Computed values

DFT (PBEsol) run on Sn2Si3Ge5 (space group Cm) finished: density of electronic states g(E) within roughly 0.4 eV on either side of the Fermi level = 0.100 states/eV per atom
PBE0@PBE run on half-Heusler LiZnP (110), thickness t = 14.2 Å finished: calculated VBM–CBM gap = 2.55 eV; vs expt.: bulk LiZnP (half-Heusler, F-43m): band gap = 2.04 eV
Stillinger-Weber (force field) run on Zn4SSeTe2 (space group P3m1) (remark: without LO-TO splitting) finished: highest Γ-point phonon frequency = 414 cm-1
DFT (PBE) run on Nb2MnCoSb2 (space group R3m), neutral point defect Mn(Co), 24-atom supercell finished: average displacement of first-nearest-neighbor atoms away from the defect site = -0.016 Å, largest host-atom relaxation distance = 0.031 Å